First-principles data

Pa4CdO10 (I4/m)
functional: r2SCAN
DOS at EF with SOC: 0.47 per eV per atom

MgIr2Zn (C2/m)
functional: r2SCAN
DOS at EF with SOC: 0.43 per eV per atom
cohesive energy per atom with spin-orbit coupling (SOC): 4.24 eV per atom

Ta5GaSn2 (I4/mcm)
functional: r2SCAN
DOS at EF with SOC: 0.47 per eV per atom

Mo9Ta (P21/m)
functional: r2SCAN
DOS at EF with SOC: 0.53 per eV per atom